Computed values

monoclinic ZrO2 (P21/c), Cr on Zr's site, charge -2, spin 2, about C1 symmetry
functional: HSE06 hybrid DFT
net spin magnetization summed over all Cr sites: 3.71 electrons
net spin magnetization summed over all O sites: 0.23 electrons
net spin magnetization summed over all Zr sites: 0.05 electrons

rutile GeO2 (P4_2/mnm), point defect Cr_Ge, charge 0, S = 1, approximately D2h symmetry
functional: r2SCAN on HSE06 geometries
net spin magnetization summed over all Cr sites: 1.97 electrons
net spin magnetization summed over all Ge sites: 0.04 electrons
net spin magnetization summed over all O sites: -0.01 electrons

rutile SnO2 (P4_2/mnm), point defect Cr_Sn, charge 0, S = 1, approximately D2h symmetry
functional: r2SCAN on HSE06 geometries
net spin magnetization summed over all Cr sites: 2.04 electrons
net spin magnetization summed over all O sites: -0.07 electrons
net spin magnetization summed over all Sn sites: 0.04 electrons

anatase (TiO2), point defect Cr_Ti, charge q = +2, electron spin 1, symmetry ≈ Cs
functional: HSE06 hybrid DFT
remark: a lower, rearranged state exists; the ground state is unsure
net spin magnetization summed over all Cr sites: 1.09 electrons
net spin magnetization summed over all O sites: 0.92 electrons
net spin magnetization summed over all Ti sites: -0.01 electrons